Simulation summary

indium titanium aluminum arsenide (In3Ti3AlAs7) (space group R3m) by MACE-MPA-0 (machine-learned potential) (remark: without LO-TO splitting) => highest zone-center phonon 302 cm⁻¹
AgSeTeY (space group R-3m) by PET-OMat-S (machine-learned potential) (remark: without LO-TO splitting) => highest zone-center phonon 189 cm⁻¹
SrCu2F6 (space group P-31m) by r²SCAN (remark: doubtful: the result may have an error that comes from the set-up or the analysis; without LO-TO splitting) => highest zone-center phonon 456 cm⁻¹
tantalum selenide (Ta2Se) (space group P4/nmm) by optB88-vdW (remark: without LO-TO splitting) => highest zone-center phonon 204 cm⁻¹